Compound; Case; Theory; Remark; Result
hydroxylated monoclinic ZrO2 (-111) with terminal OH, bridging OH and H2O densities of 2.3, 2.3 and 2.3 nm⁻² respectively; reaction O-H* + Ta(NMe2)5 → O-Ta(NMe2)4* + HNMe2 (first ligand exchange), 1.33 nm² surface cell; RPBE//r2SCAN+rVV10; "r2SCAN+rVV10 missed its lab check on barriers; the path ends above the lowest product, and the step's own rise may be far lower"; overall kinetic barrier for reaction and desorption (largest cumulative climb between any state and a later one) 2.00 eV
a-HfO2 surface, F surface density 6.7 nm⁻²; ligand transfer F* + SiHCl(CH3)2 → Cl* + SiHF(CH3)2, which hands Cl to a top Hf atom (originally bonded to 5 F and 1 O), 1.19 nm² surface cell; ωB97M-V//r2SCAN+rVV10; "r2SCAN+rVV10 missed its lab check on barriers; a higher saddle may lie on the way; a more strongly bound state lies off this path; one patch of a glass that a learned potential made; the barrier may be largely the molecule's release from another site; the surface is metastable, as it has a lower form"; overall barrier height with desorption, max(E_j − E_i) for state j after state i 1.07 eV